V6W5Al (Immm) by r2SCAN meta-GGA -> field gradient Vzz (Al) 0.29 ×10²¹ V/m², field gradient's asymmetry (Al) 0.10, quadrupole coupling size (Al) 1.03 MHz, highest NQR line (Al) 0.309 MHz
BaHg4 (I4/mmm) by r2SCAN meta-GGA -> field gradient Vzz (Ba) -4.77 ×10²¹ V/m², field gradient's asymmetry (Ba) 0.00, quadrupole coupling size (Ba) 27.2 MHz, highest NQR line (Ba) 13.6 MHz
C4H6FN3Zn (I-42d) by r²SCAN+rVV10 -> field gradient Vzz (Zn) -3.10 ×10²¹ V/m², field gradient's asymmetry (Zn) 0.40, quadrupole coupling size (Zn) 9.15 MHz, highest NQR line (Zn) 2.66 MHz, field gradient Vzz (F) 7.07 ×10²¹ V/m², field gradient's asymmetry (F) 0.11
CoTeO3 (Pnma) by r²SCAN+U -> field gradient Vzz (Co) -8.20 ×10²¹ V/m², field gradient's asymmetry (Co) 0.99, quadrupole coupling size (Co) 83.3 MHz, highest NQR line (Co) 16.0 MHz, field gradient Vzz (Te) -44.1 ×10²¹ V/m², field gradient's asymmetry (Te) 0.21
Sc2NbGe2 (P4/mbm) by r2SCAN meta-GGA -> field gradient Vzz (Sc) -0.56 ×10²¹ V/m², field gradient's asymmetry (Sc) 0.07, quadrupole coupling size (Sc) 3.00 MHz, highest NQR line (Sc) 0.643 MHz, field gradient Vzz (Nb) 7.58 ×10²¹ V/m², field gradient's asymmetry (Nb) 0.00
CaIr2Al9 (I4_1/amd) by r2SCAN meta-GGA -> field gradient Vzz (Ca) -0.99 ×10²¹ V/m², field gradient's asymmetry (Ca) 0.00, quadrupole coupling size (Ca) 0.975 MHz, highest NQR line (Ca) 0.209 MHz
YFeRuSi2 (I-4m2) by r2SCAN meta-GGA -> field gradient Vzz (Y) -4.66 ×10²¹ V/m², field gradient's asymmetry (Y) 0.20, field gradient Vzz (Fe) -1.95 ×10²¹ V/m², field gradient's asymmetry (Fe) 0.02, field gradient Vzz (Ru) 0.77 ×10²¹ V/m², field gradient's asymmetry (Ru) 0.72
ScCo5Zn7 (Imm2) by r2SCAN meta-GGA -> field gradient Vzz (Sc) 1.60 ×10²¹ V/m², field gradient's asymmetry (Sc) 0.34, quadrupole coupling size (Sc) 8.51 MHz, highest NQR line (Sc) 1.80 MHz
CuMn2GeS4 (I-42m) by r2SCAN meta-GGA -> field gradient Vzz (Cu) 1.51 ×10²¹ V/m², field gradient's asymmetry (Cu) 0.00, quadrupole coupling size (Cu) 8.05 MHz, highest NQR line (Cu) 4.03 MHz, field gradient Vzz (Mn) -0.54 ×10²¹ V/m², field gradient's asymmetry (Mn) 0.00
Ba6In2OF (Fm-3m) by r²SCAN+rVV10 -> field gradient Vzz (F) 0.00 ×10²¹ V/m²
SrPtSeO6 (P312) by r2SCAN meta-GGA -> field gradient Vzz (O) -15.4 ×10²¹ V/m², field gradient's asymmetry (O) 0.71, quadrupole coupling size (O) 9.53 MHz, highest NQR line (O) 2.64 MHz
C6H8GdNO9S (P-1) by r²SCAN+rVV10 -> field gradient Vzz (N) -3.60 ×10²¹ V/m², field gradient's asymmetry (N) 0.59, quadrupole coupling size (N) 1.78 MHz, highest NQR line (N) 1.59 MHz, field gradient Vzz (Gd) -5.56 ×10²¹ V/m², field gradient's asymmetry (Gd) 0.74
CmSi2 (I4_1/amd) by r2SCAN meta-GGA -> field gradient Vzz (Si) -2.54 ×10²¹ V/m², field gradient's asymmetry (Si) 0.07
PdSn3 (Cmcm) by r2SCAN meta-GGA -> field gradient Vzz (Pd) 1.94 ×10²¹ V/m², field gradient's asymmetry (Pd) 0.95, quadrupole coupling size (Pd) 31.0 MHz, highest NQR line (Pd) 8.25 MHz
Sc2NiPdC (P4/mmm) by r2SCAN meta-GGA -> field gradient Vzz (C) -1.54 ×10²¹ V/m², field gradient's asymmetry (C) 0.00
AuTi4N2S (P-6m2) by r2SCAN meta-GGA -> field gradient Vzz (N) -0.08 ×10²¹ V/m², field gradient's asymmetry (N) 0.00, quadrupole coupling size (N) 0.040 MHz, highest NQR line (N) 0.030 MHz, field gradient Vzz (S) 3.34 ×10²¹ V/m², field gradient's asymmetry (S) 0.00